Computed values

amorphous SiO2 with 4.1 OH per nm², reaction Ru(tmm)(CO)3 → Ru(tmm)(CO)2* + CO (Ru(tmm)(CO)3 = tricarbonyl(trimethylenemethane)ruthenium), 1.45 nm² cell, gas at 10 Pa; transition-state theory on r²SCAN+rVV10 (remark: this method missed its lab check on sticking probabilities; one patch of a glass that a learned potential made; the adsorbed and transition states count from slightly different forms of the surface; the saddle may be that of another motion; the slab has a lower form; with estimated vibrations); log10 of the attempt frequency for reaction from the adsorbed state in s⁻¹ at 250 °C 12.0; log10 of the rate constant from the adsorbed state in s⁻¹ at 250 °C -5.6
amorphous HfO2 surface bearing 6.7 OH groups per nm², reaction O-[C3H9Si]* + Hf(NMe2)4 → O-Hf(NMe2)3* + [C3H9Si]NMe2 (Hf(NMe2)4 = tetrakis(dimethylamido)hafnium) at a full inhibitor layer of chlorotrimethylsilane (bound by SiMe3Cl + H* → SiC3H9* + HCl; 2.5 per nm²), less one molecule per cell,, 1.19 nm² cell, gas at 10 Pa; transition-state theory on r²SCAN+rVV10 (remark: not checked against measurements; from a constrained structure, not a true saddle; one patch of a glass that a learned potential made; other bonds change too; with estimated vibrations); log10 of the attempt frequency for reaction from the adsorbed state in s⁻¹ at 250 °C 7.5; log10 of the rate constant from the adsorbed state in s⁻¹ at 250 °C -1.6